Task: estimate the r2SCAN meta-GGA result for a sheet of MoS2.
Answer: electron affinity 4.24 eV

Q: What does HSE03 give for a sheet of Zr3Se5S (constrained to the Sn3Se5S lattice)?
A: The electron affinity is 4.92 eV.

Q: What does GGA-PBEsol give for a sheet of Sb2SeTe2 (-0.75% uniaxial strain along a shortest lattice vector) (remark: doubtful)?
A: The electron affinity is 4.11 eV.

Q: What does GGA-PBE give for a sheet of gallium telluride (constrained to the GaSe lattice)?
A: The electron affinity is 3.69 eV.

Q: What does vdW-DF-cx give for a sheet of Pt4Tl2Bi3Br3 (remark: doubtful)?
A: The electron affinity is 3.84 eV.

Q: What does r2SCAN meta-GGA give for a sheet of AsSbSeTe2?
A: The electron affinity is 4.18 eV.

Q: What does r²SCAN+rVV10 give for a sheet of SnSSe (+0.8% biaxial strain in its plane) (remark: doubtful)?
A: The electron affinity is 5.38 eV.

Q: What does GGA-PBEsol give for a sheet of bismuth telluride (in-plane εxx = εyy = -1%)?
A: The electron affinity is 4.30 eV.